We ran r2SCAN+SOC on the neutral V_Si defect (10-fold site) in CoNi3Ge2Si2 [Amm2, No. 38] (supercell size: 32 atoms, reference: pure elements) (remark: doubtful: it includes the strain energy of another functional's geometry) and found that its formation energy E_f is 2.12 eV.
When the neutral v_P defect in MgMnVP2O8F2 [P-1, No. 2] (supercell size: 30 atoms, reference: pure elements) is calculated with r2SCAN+rVV10, the formation energy E_f is 8.97 eV.